First-principles data

formula & symmetry & case & theory & remark & ¹⁴N A-tensor eigenvalue of smallest magnitude [MHz] & ¹⁴N principal hyperfine coupling constant (middle by magnitude) [MHz] & largest-magnitude principal value of the ¹⁴N hyperfine tensor [MHz] & part of the ¹⁴N hyperfine constant a_iso due to core-electron spin polarization [MHz] \\
\hline
beta-Si3N4 & No. 176 & B–B defect pair (B_Si–B_Si), charge -1, spin 1/2, about Cs symmetry, nucleus: N with 3 Si at 1.72 to 1.73 Å, 2.83 Å from the atom with the most spin, mean of 2 alike & hybrid DFT (HSE06) & - & 0.69 & 0.70 & 9.99 & -2.90 \\
orthorhombic Si2N2O & No. 36 & H–N defect pair (H_i–N_O), charge -1, spin 1/2, about Cs symmetry, nucleus: N with 3 Si at 1.70 to 1.77 Å, 1.77 Å from the atom with the most spin, mean of 2 alike & hybrid DFT (HSE06) & this charge is never the stable one & 21.0 & 21.1 & 24.7 & -0.65 \\